Simulation summary

Formula & Space group & Case & Functional & Remark & Result \\
\hline
molybdenum phosphide MoP & P$\bar{6}$m2 & unsupported (0001) film with a thickness of 1.75 nm, made, 11-atomic-layer slab, Mo termination on both surfaces, ordered N overlayer adsorbed on the upper one at a coverage of 5.5 atoms/nm², 300 K, current ∥ [11$\bar{2}$0] & RPBE on rescaled r2SCAN geometries & not checked against measurements & ballistic electrical conductance per unit transverse length 10.3 G₀/nm; specific ballistic conductance G$_{b}$/A 0.451 ×10¹⁵ S/m²; conductance per unit cross section relative to bulk in the ballistic limit 0.747; fraction of bulk conductivity at the same constant scattering time 0.410; ballistic conductance normalized to the clean-film value in the same crystallographic direction 0.757 \\
amorphous InGaZnO$_{4}$ & - & Ga atom (bonded to 4 O; 3.51 Å from the defect) at an O vacancy holding one H (charge -1; as H on metal; the missing O was bonded to 2 In, 1 Ga and 1 Zn; nearest metals In at 1.6 Å, In at 2.0 Å, Zn at 2.2 Å, Ga at 3.3 Å and Ga at 3.4 Å) & HSE06 on r2SCAN geometries & such values missed their lab check; a learned potential made the glass; metals trap two of the electrons, and in HSE06 such forms are almost never as stable as charge +1 & ⁷¹Ga quadrupolar coupling constant C_Q -11.5 MHz \\